Computed values

ZrHfSe2Te2 [P3m1]; rVV10 (remark: without LO-TO splitting); top zone-centre optical mode 228 1/cm
CuPt-ordered AlGaAs2 [R3m], at a pressure of 2 GPa; GGA-PBEsol (remark: without LO-TO splitting); top zone-centre optical mode 370 1/cm